First-principles data

| formula | symmetry | method | lead of the best antiparallel order over parallel spins by the RPA [meV per magnetic atom] |
|---|---|---|---|
| CuO5Ti2 | C2/c | derived from the RPA on the spins' coupling (on r²SCAN+U's orbitals) | 10 |
| NbV7Te8 | P-3m1 | derived from the RPA on the spins' coupling (on r²SCAN+U's orbitals) | 258 |